A sulfur-for-oxygen substitution (site 2 of 3) in aluminium tetraoxycarbide [Cmc21] (12.5% S doping) was studied in LDA, where its calculated width of the largest electronic gap close to EF equals 1.808 eV and its calculated HOMO-LUMO energy gap ΔEHL equals 1.808 eV. Within GGA-PBEsol, Hf4CuZn3 intermetallic [P4/mmm] is found to have a DOS within ~0.4 eV of EF of 0.727 states/eV per atom. Within r²SCAN, an arsenic-for-silicon substitution in cobalt aluminum silicide (Co2AlSi2) [P-3m1] (1 out of 18) is found to have a substitution energy of 1.04 eV. Within HSE12s, the (1 0 0) surface of zirconium chromium nitride (Zr3Cr2N5) [C2/m] (4.4 Å thick film) is found to have a magnetic moment per atom of 0.69 Bohr magnetons per atom. BaRhTeO6 [P312] was studied in MACE-MPA-0 (machine-learned potential), where its elastic stiffness c44 equals 29.07 GPa, its Poisson's ratio (Voigt–Reuss–Hill average) equals 0.317, its longitudinal wave velocity of the polycrystalline aggregate equals 4.998 km s⁻¹, its transverse acoustic velocity vT in polycrystalline form equals 2.590 km s⁻¹ and its Debye temperature ΘD from the average sound velocity equals 342.7 K. Within vdW-DF-cx, Hf2W2C3Si [P63/mmc] (remark: doubtful: it includes the strain energy of another functional's geometry) is found to have a formation energy from the elements of -0.41 eV atom⁻¹. A neutral tellurium interstitial in La4AsTe7 [P-4m2] (24-atom simulation cell) was studied in GGA-PBEsol (remark: doubtful), where its DOS within ~0.4 eV of EF equals 0.332 states/eV per atom. A neutral Pt-on-Fe antisite (site 2 of 3) in Fe3Co4Pt2Ni [P4mm] (40-atom cell, from the pure elements) was studied in PET-OMat-S (machine-learned potential), where its ΔEf equals 0.01 eV.